Computed values

r²SCAN+D3(BJ) predicts that VIr2 in C2/m has a DOS within ~0.4 eV of EF of 0.868 states/eV per atom.
hybrid DFT (HSE06) predicts that Ti3V3MoFe in R3 (1 + 1 superlattice) has a DOS within ~0.4 eV of EF of 0.678 states/eV per atom.
DFT-PBEsol predicts that Tb2CuInC in P4/mmm has a DOS within ~0.4 eV of EF of 2.990 states/eV per atom, a spin polarisation of the electronic states near the Fermi level of -77.06 % and a maximum site-projected spin moment of 5.918 μ_B.
DFT-PBEsol gives V6GaIr in Pm-3 (1 + 1 superlattice) a DOS within ~0.4 eV of EF of 0.979 states/eV per atom.
DFT (LDA) gives AlFe3Si2 in No. 123 a DOS within ~0.4 eV of EF of 0.635 states/eV per atom.
vdW-DF-cx gives ScPtPdCd in I-4m2 a DOS within ~0.4 eV of EF of 0.499 states/eV per atom.
mBEEF gives CuGaNSr in No. 129 a DOS within ~0.4 eV of EF of 0.308 states/eV per atom.
DFT-PBEsol predicts that AlGa2MgZn4 in No. 12 (1/1 superlattice) has a DOS within ~0.4 eV of EF of 0.302 states/eV per atom.
DFT (LDA) gives PdPtV in No. 59 (2/2 superlattice) a DOS within ~0.4 eV of EF of 0.748 states/eV per atom.
LAK predicts that CoMoRu in No. 194 (remark: doubtful: the average over energy may be far from the value at the Fermi level itself, and can even change the other way) has a DOS within ~0.4 eV of EF of 0.672 states/eV per atom.
r²SCAN-L gives Y2RuZnC in P4/mmm a DOS within ~0.4 eV of EF of 0.373 states/eV per atom.
v2-sregTM predicts that AlMo6Pt in No. 200 (1/1 superlattice) has a DOS within ~0.4 eV of EF of 0.733 states/eV per atom.